Calculated properties

When pyrochlore Lu2V2O7 (Fd-3m) is calculated with DFT-r2SCAN, the rigidity modulus is 99 GPa and the tensile modulus is 258 GPa.
When Bi2Sn4SiO13(5 1 -1) surface (C2/c) is calculated with r²SCAN+rVV10, the specific surface energy is 1.1 J m⁻².
When Pt8Ge (I4/mmm) is calculated with DFT-r2SCAN, the rigidity modulus is 48 GPa and the tensile modulus is 135 GPa.
We ran r²SCAN+rVV10 on GeSi19C20 (Pm) and found that its formation energy per atom is -0.3 eV/atom.